formula & system & theory & remark & impurity–vacancy binding energy with a neighboring V_Nb (positive values mean attraction) [eV] & ΔE‡ for the hop into a neighboring Nb vacancy [eV] \\
\hline
amorphous Ni$_{60}$Nb$_{40}$ with one Nb atom replaced by Mg & unweighted average over sites & PBEsol on r2SCAN geometries & not checked against measurements; a learned potential made the glass; only 2 sites gave a value; sites were chosen for an easy hop of the host's atom & 0.01 & 0.36 \\